Computed values

We ran r²SCAN on the trigonal ScAlTeO$_6$ (10$\bar{1}$2) surface [P$\bar{3}$1c] and found that its ionization energy is 7.10 eV.
When the monoclinic gadolinium niobate (010) surface is calculated with r²SCAN, the ionization energy is 7.62 eV.
We ran r²SCAN on the tetragonal ZnAl$_2$SnN$_4$ (102) surface [I$\bar{4}$2m] and found that its ionization energy is 5.08 eV.
When the tetragonal Rb$_2$CdGeTe$_4$ (110) surface [I$\bar{4}$2m] is calculated with r2SCAN+rVV10, the ionization energy is 3.30 eV.
We ran r²SCAN on the (001) surface of Tl2Pt3S4 [Fddd] and found that its ionization energy is 4.77 eV.
When the tetragonal BePt$_4$S$_5$ (211) surface [P4$_2$/m] is calculated with r²SCAN, the ionization energy is 5.74 eV.
We ran r²SCAN on the monoclinic palladium pyrophosphate (001) surface [C2/c] and found that its ionization energy is 6.97 eV.
When the rhombohedral ZnBe$_4$Se$_5$ (11$\bar{2}$0) surface [R3m] is calculated with r²SCAN, the ionization energy is 6.05 eV.
We ran r2SCAN+rVV10 on the orthorhombic KHTe (010) surface [Pbca] and found that its ionization energy is 4.66 eV.
When the (10-1) surface of Bi2MnTiO6 [P21] is calculated with r2SCAN+U, the ionization energy is 4.55 eV.
When the (001) surface of Te7Se2 [P2/c] is calculated with r²SCAN, the ionization energy is 5.07 eV.
We ran r²SCAN on the rhombohedral Ga$_3$AsS$_3$ (11$\bar{2}$0) surface [R3m] and found that its ionization energy is 5.98 eV.
When a (102) slab of tetragonal chalcocite (copper(I) sulfide) is calculated with r²SCAN, the ionization energy is 4.58 eV.
When the rhombohedral LaAgTi$_2$O$_6$ (01$\bar{1}$5) surface [R32] is calculated with r²SCAN, the ionization energy is 5.89 eV.
When the monoclinic mercurous molybdate (010) surface [Pc] is calculated with r²SCAN, the ionization energy is 6.60 eV.
We ran r²SCAN on the orthorhombic aluminum antimonate (100) surface [Cmmm] and found that its ionization energy is 8.06 eV.
When the rhombohedral indium nitride (11$\bar{2}$0) surface [R3m] is calculated with r²SCAN, the ionization energy is 5.38 eV.
When the (0001) facet of KTi₂SbO₆ [P3̄, #147] is calculated with r²SCAN, the ionization energy is 5.91 eV.
We ran r²SCAN on the monoclinic calcium peroxide (10$\bar{1}$) surface [C2/c] and found that its ionization energy is 5.25 eV.
When the tetragonal Mg$_2$CuAgSb$_2$ (001) surface [I$\bar{4}$c2] is calculated with r2SCAN+rVV10, the ionization energy is 4.21 eV.
We ran r2SCAN+rVV10 on the orthorhombic beryllium chloride (110) surface [Cmce] and found that its ionization energy is 3.96 eV.
We ran r2SCAN+rVV10 on the tetragonal Cs$_2$CdGeTe$_4$ (110) surface [I$\bar{4}$2m] and found that its ionization energy is 3.15 eV.
We ran r2SCAN+rVV10 on the monoclinic KVCl$_6$ (10$\bar{1}$) surface [C2/c] and found that its ionization energy is 7.57 eV.
When the hexagonal lithium peroxide (10$\bar{1}$0) surface is calculated with r2SCAN+rVV10, the ionization energy is 3.60 eV.
We ran r2SCAN+rVV10 on the tetragonal ZnBe$_3$Se$_4$ (114) surface [P$\bar{4}$m2] and found that its ionization energy is 6.14 eV.
When the trigonal hafnium tungstate (0001) surface [P$\bar{3}$m1] is calculated with r²SCAN, the ionization energy is 9.36 eV.
When the (001) surface of ScTeI [Pmmn] is calculated with r2SCAN+D4, the ionization energy is 5.49 eV.
We ran r²SCAN on the trigonal Ba$_3$Ti$_3$O$_6$(BO$_3$)$_2$ (10$\bar{1}$0) surface [P31m] and found that its ionization energy is 5.67 eV.
When the (31-1) surface of Ca2Ti3O8 [C2/m] is calculated with r²SCAN, the ionization energy is 6.91 eV.
When the (001) surface of B6As2P [Fddd] is calculated with r2SCAN+rVV10, the ionization energy is 5.72 eV.
When the rhombohedral NaNiVO$_4$ (0001) surface [R$\bar{3}$] is calculated with r²SCAN, the ionization energy is 5.16 eV.
When the (10-1) surface of P2O5 [C2/c] is calculated with r²SCAN, the ionization energy is 8.61 eV.